First-principles data

Sc3Hf2Sn3 [Cmcm] by r2SCAN → mass density 7.85 g cm⁻³, E_hull (compound itself excluded from the hull) 29 meV atom⁻¹, E_coh 4.92 eV per atom, density of states at the Fermi level 0.53 per eV per atom
Ti7C6 [R-3m] by r2SCAN → mass density 4.77 g cm⁻³, E_hull (compound itself excluded from the hull) 68 meV atom⁻¹, E_coh 6.96 eV per atom, density of states at the Fermi level 0.20 per eV per atom
RhInNiMgO6 [R3] by r2SCAN → mass density 6.30 g cm⁻³, E_coh 4.65 eV per atom
Cu3Si (tricopper silicide) [Pmmn] by r2SCAN → mass density 7.80 g cm⁻³, E_hull (compound itself excluded from the hull) 12 meV atom⁻¹, E_coh 4.15 eV per atom, density of states at the Fermi level 0.24 per eV per atom
PdSc2Sb2 [R3m] by r²SCAN+rVV10 → mass density 6.32 g cm⁻³, E_hull (compound itself excluded from the hull) 61 meV atom⁻¹, E_coh 4.77 eV per atom, density of states at the Fermi level 0.19 per eV per atom
Re3VSc2 [R-3m] by r2SCAN → mass density 11.46 g cm⁻³, E_hull (compound itself excluded from the hull) -7 meV atom⁻¹, E_coh 6.24 eV per atom, density of states at the Fermi level 0.58 per eV per atom
ZnLi2Se2 [P4_2/nmc] by r²SCAN+rVV10 → mass density 4.01 g cm⁻³, E_hull (compound itself excluded from the hull) 95 meV atom⁻¹, E_coh 3.15 eV per atom
Mn4SrS5 [R-3m] by r²SCAN+rVV10 → mass density 4.11 g cm⁻³, E_hull (compound itself excluded from the hull) 76 meV atom⁻¹, E_coh 4.42 eV per atom